Calculated properties

Calculations on SmAlSF4 (No. 38) with r2SCAN+rVV10 yield a density ρ of 4.86 g/cm^3, a decomposition energy (negative if stable) of 67 meV/atom and an electronic DOS g(EF) of 0.05 per eV per atom.
Calculations on Pt3CuSnGe3 (Pm) with r2SCAN+rVV10 yield a density ρ of 12.20 g/cm^3, a cohesive energy of 5.10 eV/atom and an electronic DOS g(EF) of 0.269 per eV per atom.
With r2SCAN+rVV10, we obtain for HfSiF8 (Cccm) a density ρ of 4.70 g/cm^3 and a cohesive energy of 5.56 eV/atom.
Calculations on GaHfN (No. 156) with r²SCAN yield a density ρ of 10.53 g/cm^3, a decomposition energy (negative if stable) of 57 meV/atom, a cohesive energy of 5.89 eV/atom and an electronic DOS g(EF) of 0.19 per eV per atom.
With r2SCAN+U, we obtain for BaLaV2O6 (P4/nmm) a density ρ of 6.47 g/cm^3 and a decomposition energy (negative if stable) of 5 meV/atom.
Calculations on BiMo2O7 (No. 63) with r2SCAN+rVV10 yield a density ρ of 6.49 g/cm^3, a decomposition energy (negative if stable) of 28 meV/atom, a cohesive energy of 5.40 eV/atom and an electronic DOS g(EF) of 0.15 per eV per atom.
Calculations on LiAg2VO4 (No. 14) with r²SCAN yield a density ρ of 5.34 g/cm^3, a decomposition energy (negative if stable) of 18 meV/atom and a cohesive energy of 4.59 eV/atom.
With r²SCAN, we obtain for SrAgTiNbO6 (No. 82) a density ρ of 5.94 g/cm^3 and a cohesive energy of 6.04 eV/atom.